EuGe2-type SrGe₂, Ca substituting for Sr (Ca_{Sr}), 1 in every 9 substituted by PET-MAD-S 1.6 (machine-learned potential) -> energy of substitution 0.1 eV
Sr2TiRuO6 [P4/mmm], La substituting for Sr, 1 in 8 by PET-MAD-S 1.6 (machine-learned potential) -> energy of substitution -1.9 eV
Hf2Ta3NbN6 [P-6m2], Sb substituting for Nb, 1 in 4 by r2SCAN (remark: doubtful: it includes the strain energy of another functional's geometry) -> energy of substitution 7.1 eV
ordered ZnS₀.₈Te₀.₂ [#8], P substituting for S (P_{S}) (site 2 of 4), 1 in every 12 substituted by PBEsol -> energy of substitution 1.8 eV
ordered In₀.₅Ga₀.₅AlO₃ [#146], Mg substituting for Al (Mg_{Al}) (site 2 of 2), 1 in every 8 substituted by LDA (remark: doubtful: it includes the strain energy of another functional's geometry) -> energy of substitution 3.7 eV
InAlN2 [P3m1], Si substituting for Al (site 2 of 2), 1 in 8 by PBEsol -> energy of substitution 1.5 eV
GeSc₂Te₄ [#119], Al substituting for Ge (Al_{Ge}), 1 in every 5 substituted by SevenNet-0 (machine-learned potential) -> energy of substitution -0.5 eV
famatinite-type Cu₃AsSe₄, Sn substituting for As (Sn_{As}), 1 in every 4 substituted by PBE -> energy of substitution -1.0 eV
SnGeSiN4 [Pm], Bi substituting for Sn (site 1 of 2), 1 in 4 by PBEsol -> energy of substitution 3.0 eV
Mo₆TlSe₈ [#148], Br substituting for Se (Br_{Se}) (3-fold site), 1 in every 16 substituted by LDA (remark: doubtful: it includes the strain energy of another functional's geometry) -> energy of substitution -0.5 eV
ordered AlSe₀.₇₅S₀.₂₅ [#156], Ge substituting for Al (Ge_{Al}) (site 2 of 4), 1 in every 16 substituted by r2SCAN+D3(BJ)-ATM -> energy of substitution 2.1 eV
TaWSe₄, Sb substituting for Ta (Sb_{Ta}) in a sheet, 1 in every 6 substituted by PBE -> energy of substitution 3.3 eV
Si₃Ge₂Sn [#156], Al substituting for Si (Al_{Si}) (next to 3 Si and 1 Sn), 1 in every 12 substituted by r2SCAN (remark: doubtful: it includes the strain energy of another functional's geometry) -> energy of substitution 0.0 eV
HfSiS [#129], Zr substituting for Hf (Zr_{Hf}), 1-in-8 doping, with -1% equibiaxial strain parallel to (001) by PET-OMat-S (machine-learned potential) -> energy of substitution -0.2 eV
ZrTiS4 [P-3m1], As substituting for S (next to 3 Zr), 1 in 16 by PBE+D3(BJ) -> energy of substitution 2.5 eV
ZrTa₅C₆ [#164], S substituting for C (S_{C}) (site 1 of 3), 1 in every 24 substituted by PET-OMAD-S (machine-learned potential) -> energy of substitution 0.9 eV